{"compound": "orthorhombic Al₂O₃ (alumina)", "space_group": "Pnnm, #58", "method": "r2SCAN", "static relative permittivity": 7.0, "expt.": "Al2O3 (α, R-3c): static permittivity = 9.7"}
{"compound": "cubic NaAu (sodium auride)", "space_group": "Fm-3m, #225", "method": "r2SCANh", "static relative permittivity": 10.4}
{"compound": "tetragonal ordered ZnSn₀.₅Ge₀.₅N₂", "space_group": "I-4, #82", "method": "r2SCANh", "static relative permittivity": 10.6}
{"compound": "monoclinic CaBi₂O₄", "space_group": "C2/c, #15", "method": "r2SCANh", "static relative permittivity": 15.5}